DFT results

LDA gives Pb6Se5Te (C2/m, no. 12) (remark: doubtful: it includes the strain energy of another functional's geometry) a formation energy of -0.46 eV per atom.
OFR2 predicts that Hf2IrAl3 (R-3m) has a formation energy of -0.74 eV per atom.
r2SCAN gives RhNiZn2 (I4/mmm, no. 139) a density of states within about 0.4 eV of the Fermi level of 0.386 states/eV per atom.
GFN1-xTB (tight binding) gives InB3N4 (P-43m, no. 215) (+1% biaxial strain in the (111) plane) a volume of 8.3 Å³ per atom.
HSE12s+SOC gives Zr2SSeTe2 (P3m1, no. 156) (-0.8% uniaxial strain along [11-20]) a density of states within about 0.2 eV of the Fermi level of 0.229 states/eV per atom.
PBEsol gives Ga3AlPAs3 (Amm2, no. 38) (-0.75% biaxial strain in the (001) plane) a volume of 21.9 Å³ per atom.
HSE06 predicts that HfSnS2Se2 (Pm, no. 6) has a computed band gap of 0.35 eV.
HSE06 predicts that MgCN2 (R-3m) (-1% biaxial strain in the (11-20) plane) has a computed band gap of 5.17 eV.